First-principles data

r2SCAN predicts that F2 O1 Sb2 Sr2 Ti2 in I4/mmm, no. 139 (on the lattice of Sr2Ti2As2OF2) has a N(E) within ~0.2 eV of E_F of 0.382 states/eV per atom.
PBE+U gives Cr1 Na1 O8 W2 in P2/c, no. 13 a formation enthalpy of -2.26 eV/atom.
Tersoff (force field) gives ordered Si0.125Ge0.875 in Pmm2, no. 25 (-0.5% biaxial strain in the (001) plane) a strain energy of 0.632 meV per atom and a ⟨σ_∥⟩ (tension positive) of -0.912 GPa.
GW (G0W0 from PBE) gives O6 Pb1 Sr1 Ti2 in P4mm, no. 99 a theoretical lowest direct band-gap energy E_dir of 3.955 eV.
PBEsol gives As2 In3 Sb1 in I-4m2, no. 119 a crystallographic density D_x of 5.670 g cm⁻³, an average nearest-neighbour interatomic distance of 2.673 Å, a lattice parameter along the a axis of 4.405 Å, a c-axis lattice parameter of 18.59 Å and an average distance from the In site to its 4 nearest neighbors of 2.694 Å.
MACE-MPA-0 (machine-learned potential) gives cubic perovskite MgSnO3 a formation enthalpy of -1.62 eV/atom.
PET-OMAD-S (machine-learned potential) predicts that C1 N2 Ta6 in P312, no. 149 has a G_H of 133.5 GPa, a modulus of elasticity (Hill average) of 342.7 GPa, an elastic modulus C11 of 425.9 GPa, an elastic modulus C12 of 171.0 GPa, an elastic modulus C13 of 188.6 GPa and an elastic modulus C33 of 428.6 GPa.
rigid-ion Morse (force field) predicts that Ge1 O6 Si2 in C222, no. 21 (+3% biaxial strain in the (001) plane) has a volume per atom of 15.2 Å^3/atom.
PBE+D3(BJ) predicts that Nb1 S1 Se3 W1 in P3m1, no. 156 has a N(E) within ~0.2 eV of E_F of 0.451 states/eV per atom.
PBE predicts that Hf1 Mo1 S5 in I4mm, no. 107 (remark: without LO-TO splitting) has a highest-frequency Γ mode without LO–TO splitting of 500 cm⁻¹.
PBEsol+D3(BJ) predicts that Ge2 Hg3 Mg1 Se8 in C2, no. 5 has a reciprocal of the direction-averaged inverse hole effective mass of 0.144 mₑ.
PBE+D3 predicts that SnGeSi2Se8 in Pmmm has a volume per atom of 24.1 Å^3/atom.
r2SCAN predicts that Al2 N1 P1 in P3m1, no. 156 (-3% biaxial strain in the (0001) plane) has a theoretical energy gap of 0.00 eV.
GFN1-xTB (tight binding) gives ordered WS1.25Se0.75 in Cm, no. 8 (Cm order with 25% unlike pairs) an energy measured from that of the Cm ordering with an unlike-pair fraction of 35% of 10.69 meV per atom.
PW91 gives Ag1 P2 in P21/c, no. 14 (+4.5% shear strain between [001] and [010]) a strain energy of 5.915 meV per atom and a shear stress of 2.143 GPa.
PET-OMat-S (machine-learned potential) predicts that Ni3 Ru1 Sn4 in R3, no. 146 has a B_0 of 119 GPa.